## MgIn2Sn2Sb2 (0001) [R-3m, no. 166]
r2SCAN results
work function: 3.74 eV